Simulation summary

crystal  case  method  remark  log10 of the forward rate constant in s⁻¹ at 200 °C  log10 of the forward rate constant in s⁻¹ at 300 °C  log10 of the forward rate constant in s⁻¹ at 400 °C  log10 of the reactive sticking probability at 300 °C, assuming no blocking by the layer
the reaction Ru(tmm)(CO)3* → Ru(tmm)(CO)2* + CO* on Al-terminated RuAl(100) precovered with 1.9 tmm per nm²  1.61 nm² cell, tmm: trimethylenemethane  harmonic transition-state theory on r²SCAN+rVV10//rev-vdW-DF2  the same calculation in rev-vdW-DF2 missed its lab check on clean surfaces' barriers; may be too fast, as any rise to the separated fragments isn't counted  9.6  10.2  10.6  0.0